{"formula": "monoclinic Al7ScN8", "sg": "Cm", "case": "substitutional Co impurity at the Al site (Co(Al)), chemically ordered alloy, 2a site, 4 N neighbors, mean bond length 1.91 Å", "xc": "DD-RSH-CAM", "closest cobalt–nitrogen distance, charge state -1 [Å]": 2.03, "cobalt displacement from the lattice site in the -1 charge state [Å]": 0.04}